Calculated properties

HSE12s gives Ta3Cu2 [#139] a volume of 15.8 Å^3/atom.
PBEsol+DMFT gives Cs2AgRhCl6 [Fm-3m] a max. long-lived d moment (PM state) of 0.000 μB and a max. instantaneous d moment of 1.097 μB.
MS-PBEl gives Pb4CdSTe4 [#166] a calculated minimum vertical band gap of 0.749 eV.
HSE03 gives L12 Fe3Ga [Pm-3m] (+2% biaxial strain in the (001) plane, other dimensions held) (remark: without LO-TO splitting) a highest optical phonon frequency at Γ of 273 cm-1.
PET-OMat-S (machine-learned potential) predicts that CsZnSbBr4Cl2 [C2] has a volume of 38.3 Å^3/atom.
HSE predicts that Fr6Se2IBr [#187] has an effective mass of electrons of 0.31 m_0.
HSE predicts that Fr2RbH3 [#139] (biaxial ε∥ = -1%, (100) plane) has a calculated minimum vertical band gap of 3.043 eV.
HSE predicts that In2GaAlP4 [P3m1] (at 4 GPa) has a ΔV/V of -4.578 %.